Simulation summary

Task: estimate the r²SCAN+rVV10 result for an interstitial copper atom in Hg2CdSe3 (Cc) (remark: with the framework broken).
Answer: binding energy for single-Cu insertion -1.04 eV

Q: What does r2SCAN meta-GGA give for an interstitial copper atom in Mg2C3 (C2/m) (remark: may include the filling of a band)?
A: The binding energy for single-Cu insertion is -4.21 eV.

Q: What does r2SCAN meta-GGA give for an interstitial copper atom in CdZn3Se4 (P-43m) (remark: may include the filling of a band)?
A: The binding energy for single-Cu insertion is -2.49 eV.

Task: estimate the r2SCAN meta-GGA result for interstitial Cu in Ba3Zr2O7 (I4/mmm).
Answer: binding energy for single-Cu insertion -4.22 eV, ΔV_rel(Cu_i) 13.7 Å^3 and net cell magnetic moment change ΔM for one added Cu atom 1 μB

Task: estimate the r2SCAN meta-GGA result for an interstitial copper atom in Sc5As4Te (Immm).
Answer: binding energy for single-Cu insertion -1.16 eV, ΔV_rel(Cu_i) 12.4 Å^3 and net cell magnetic moment change ΔM for one added Cu atom 0.00 μB

Q: What does r2SCAN meta-GGA give for an interstitial copper atom in ZrCuSiAs-type LaMnAsO?
A: The binding energy for single-Cu insertion is -2.57 eV, the ΔV_rel(Cu_i) is 15.5 Å^3 and the net cell magnetic moment change ΔM for one added Cu atom is 0.00 μB.

Q: What does r2SCAN meta-GGA give for interstitial Cu in Zr5C3N2 (R-3m)?
A: The binding energy for single-Cu insertion is -5.25 eV, the ΔV_rel(Cu_i) is 14.3 Å^3 and the net cell magnetic moment change ΔM for one added Cu atom is 0.00 μB.

Task: estimate the r2SCAN meta-GGA result for an interstitial copper atom in NiRuS4 (P2_1/c) (remark: with the framework broken).
Answer: binding energy for single-Cu insertion -2.34 eV

Task: estimate the r²SCAN+rVV10 result for an interstitial copper atom in CdZn3Te4 (P-43m) (remark: may include the filling of a band).
Answer: binding energy for single-Cu insertion -2.37 eV

Q: What does r²SCAN+rVV10 give for an interstitial copper atom in MgHgZn2Se4 (I-42m) (remark: may include the filling of a band)?
A: The binding energy for single-Cu insertion is -2.00 eV.

Q: What does r2SCAN meta-GGA give for an interstitial copper atom in Zr3Zn2O (P4_132)?
A: The binding energy for single-Cu insertion is -1.89 eV, the ΔV_rel(Cu_i) is 15.6 Å^3 and the net cell magnetic moment change ΔM for one added Cu atom is -1.6 μB.

Q: What does r2SCAN meta-GGA give for an interstitial copper atom in D022 TiAl3 (I4/mmm)?
A: The binding energy for single-Cu insertion is -0.95 eV, the ΔV_rel(Cu_i) is 16.0 Å^3 and the net cell magnetic moment change ΔM for one added Cu atom is 0.00 μB.